DFT (LDA) run on rhombohedral Sc2AlGaN4 [R3m] finished: formation energy per atom = -1.83 eV atom⁻¹
DFT (LDA) run on trigonal NaAgTiF6 [P312] finished: formation energy per atom = -2.88 eV atom⁻¹
PET-MAD-S 1.6 (machine-learned potential) run on LaPdPb2Si [I4mm] finished: formation energy per atom = -0.48 eV atom⁻¹
hybrid DFT (HSE06) run on Ni4PtAl5 [P4/mmm] finished: formation energy per atom = -0.80 eV atom⁻¹